Simulation summary

Q: What does HSE06 give for orthorhombic Cu4YSr2O8 (Cmmm)?
A: The max. abs. magnetic moment per Cu atom (within atomic spheres) is 0.70 Bohr magnetons.

Q: What does HSE06 give for tetragonal (NH4)3KCu2Cl8·4H2O (P-4)?
A: The max. abs. magnetic moment per Cu atom (within atomic spheres) is 0.74 Bohr magnetons.

Q: What does HSE06 give for orthorhombic NiHo2BaO5 (Immm) (remark: 4f moments left out)?
A: The max. abs. magnetic moment per Ni atom (within atomic spheres) is 1.62 Bohr magnetons.

Q: What does HSE06 give for monoclinic Mn2ZnBaF8 (P2/m)?
A: The max. abs. magnetic moment per Mn atom (within atomic spheres) is 4.23 Bohr magnetons.

Task: estimate the HSE06 result for bixbyite-type nickel sesquioxide.
Answer: max. abs. magnetic moment per Ni atom (within atomic spheres) 1.22 Bohr magnetons

Task: estimate the HSE06 result for Sr2CoSbO6 (P21/c).
Answer: max. abs. magnetic moment per Co atom (within atomic spheres) 3.07 Bohr magnetons and max. abs. magnetic moment per O atom (within atomic spheres) 0.13 Bohr magnetons

Task: estimate the HSE06 result for monoclinic Co5Na3O10 (Cm).
Answer: max. abs. magnetic moment per Co atom (within atomic spheres) 1.06 Bohr magnetons

Task: estimate the HSE06 result for Li4Cu3O6 (Cm).
Answer: max. abs. magnetic moment per Cu atom (within atomic spheres) 0.72 Bohr magnetons